Computed values

1. HfZr, (11-20) film, about 8 Å thick, with Al for the outermost Hf: r²SCAN mean density of states in a window of roughly ±0.2 eV centred on E_F 1.121 states/eV per atom
2. Ga3Ge2(10-11) surface [R-3m, no. 166], film thickness 10.5 Å: rev-vdW-DF2 mean density of states in a window of roughly ±0.2 eV centred on E_F 0.403 states/eV per atom
3. fcc Cu(110) surface, film thickness 5.1 Å: GGA-PBEsol (remark: doubtful) mean density of states in a window of roughly ±0.2 eV centred on E_F 0.380 states/eV per atom
4. HfSi2 [Fddd], (100) surface, 6.3 Å film: GGA-PBE mean density of states in a window of roughly ±0.2 eV centred on E_F 0.561 states/eV per atom
5. HfSTe [P3m1]: vdW-DF-cx mean density of states in a window of roughly ±0.2 eV centred on E_F 0.226 states/eV per atom, average band velocity magnitude at E_F 3.935 10⁵ m/s
6. NiTiSi2, (001)-oriented slab, ~10 Å thick, indexed on the ordered crystal's axes, outermost Ti replaced by Ta: GGA-PBE mean density of states in a window of roughly ±0.2 eV centred on E_F 0.635 states/eV per atom
7. NiPtRu2 [P4mm, no. 99]: GGA-PBE mean density of states in a window of roughly ±0.2 eV centred on E_F 1.254 states/eV per atom, average band velocity magnitude at E_F 3.673 10⁵ m/s, polycrystalline shear modulus in the Voigt-Reuss-Hill approximation 137.5 GPa, Hill-averaged Young's modulus 350.0 GPa, elastic constant C11 500.5 GPa, elastic constant C12 103.9 GPa
8. TiBr3 [R-3]: PBE+D3(BJ) mean density of states in a window of roughly ±0.2 eV centred on E_F 0.716 states/eV per atom, spin polarisation in the vicinity of the Fermi level 99.99 %, largest local spin magnetic moment μ_spin 0.809 μ_B
9. BiAuAsBr [R3m, no. 160], nanosheet, 3 layers thick: PBE+D3(BJ) mean density of states in a window of roughly ±0.2 eV centred on E_F 0.154 states/eV per atom
10. In(001) surface [I4/mmm, no. 139], film thickness 11.4 Å: GGA-PBEsol (remark: doubtful) mean density of states in a window of roughly ±0.2 eV centred on E_F 0.629 states/eV per atom
11. Ti2Nb3HfC6(100) surface [C2/m, no. 12], film thickness 13.3 Å: GGA-PBEsol mean density of states in a window of roughly ±0.2 eV centred on E_F 0.362 states/eV per atom
12. Ni3Al4 [C2/m]: GGA-PBE mean density of states in a window of roughly ±0.2 eV centred on E_F 0.504 states/eV per atom
13. PtZr, (001)-oriented slab, about 8 Å thick, with nickel in place of the outermost platinum: GGA-PBE mean density of states in a window of roughly ±0.2 eV centred on E_F 0.958 states/eV per atom
14. CrMoCN [P3m1]: GGA-PBEsol (remark: doubtful) mean density of states in a window of roughly ±0.2 eV centred on E_F 0.505 states/eV per atom, average band velocity magnitude at E_F 3.956 10⁵ m/s
15. IrO2(100) surface [P42/mnm, no. 136], film thickness 11.4 Å: GGA-PBEsol mean density of states in a window of roughly ±0.2 eV centred on E_F 0.829 states/eV per atom
16. Ru2PtCoAl2 [P4mm]: GGA-PBEsol mean density of states in a window of roughly ±0.2 eV centred on E_F 0.799 states/eV per atom, spin polarisation in the vicinity of the Fermi level 17.67 %, largest local spin magnetic moment μ_spin 1.330 μ_B
17. ordered W0.5Mo0.5(010) surface [Cmmm, no. 65], film thickness 4.5 Å: GGA-PBE mean density of states in a window of roughly ±0.2 eV centred on E_F 1.053 states/eV per atom
18. Al2NiTa(100) surface [I-4m2, no. 119], film thickness 7.5 Å: WC mean density of states in a window of roughly ±0.2 eV centred on E_F 0.781 states/eV per atom
19. Ta2ZrC3(010) surface [Pmmn, no. 59], film thickness 9.1 Å: r²SCAN mean density of states in a window of roughly ±0.2 eV centred on E_F 0.202 states/eV per atom
20. AuCu3-type Pd3Sc(111) surface, film thickness 4.6 Å: GGA-PBEsol mean density of states in a window of roughly ±0.2 eV centred on E_F 0.612 states/eV per atom
21. ε-Ti2N [P42/mnm], (001) surface, 7.5 Å film: LDA mean density of states in a window of roughly ±0.2 eV centred on E_F 0.890 states/eV per atom
22. face-centered cubic Ag(001) surface, film thickness 14.2 Å: SCC-DFTB (tight binding) mean density of states in a window of roughly ±0.2 eV centred on E_F 0.317 states/eV per atom
23. rock-salt TiN(001) surface, film thickness 18.8 Å: LDA mean density of states in a window of roughly ±0.2 eV centred on E_F 0.385 states/eV per atom
24. Ni, (110)-oriented slab, about 9 Å thick, with palladium in place of the outermost nickel: GGA-PBEsol mean density of states in a window of roughly ±0.2 eV centred on E_F 1.652 states/eV per atom, spin polarisation in the vicinity of the Fermi level -72.66 %, largest local spin magnetic moment μ_spin 0.790 μ_B
25. Nb2CN(110) surface [P4/mmm, no. 123], film thickness 8.8 Å: GGA-PBEsol mean density of states in a window of roughly ±0.2 eV centred on E_F 0.502 states/eV per atom
26. VSi2, (0001)-oriented slab, roughly 8 angstroms thick: GGA-PBEsol (remark: doubtful) mean density of states in a window of roughly ±0.2 eV centred on E_F 0.985 states/eV per atom
27. AgOsYLu(110) surface [F-43m, no. 216], film thickness 9.7 Å: GGA-PBEsol mean density of states in a window of roughly ±0.2 eV centred on E_F 0.649 states/eV per atom
28. VO2, (100)-oriented slab, roughly 11 angstroms thick: LDA mean density of states in a window of roughly ±0.2 eV centred on E_F 0.520 states/eV per atom, spin polarisation in the vicinity of the Fermi level 63.59 %, largest local spin magnetic moment μ_spin 1.321 μ_B
29. NiPdSi2 [Pmn21, no. 31]: LDA mean density of states in a window of roughly ±0.2 eV centred on E_F 0.292 states/eV per atom
30. InPd2As [Pmn21, no. 31]: r²SCAN mean density of states in a window of roughly ±0.2 eV centred on E_F 0.263 states/eV per atom
31. HfP [Fm-3m, no. 225]: WC mean density of states in a window of roughly ±0.2 eV centred on E_F 0.414 states/eV per atom, average band velocity magnitude at E_F 8.845 10⁵ m/s
32. orthorhombic CrB(001) surface, film thickness 7.2 Å: GGA-PBEsol mean density of states in a window of roughly ±0.2 eV centred on E_F 0.839 states/eV per atom, spin polarisation in the vicinity of the Fermi level 14.79 %, largest local spin magnetic moment μ_spin 1.293 μ_B